Calculated properties

* ReO3-type tungsten(VI) oxide, -1% uniaxial strain along [110]: vdW-DF-C09 (remark: without LO-TO splitting) top zone-centre optical mode 609 cm^-1